First-principles data

Within MACE-MPA-0 (machine-learned potential), Ir₂YGeP (I4mm) is found to have an average volume per atom of 16.7 Å3/atom.
Ni₄PtCo (C2/m) was studied in MACE-MPA-0 (machine-learned potential), where its average volume per atom equals 11.8 Å3/atom.
HgCd₃S₄ (R3m) was studied in TM, where its average volume per atom equals 25.4 Å3/atom.
Zr₂Nb₂CN₃ (R3̄m) was studied in DFT-r2SCAN, where its average volume per atom equals 11.6 Å3/atom.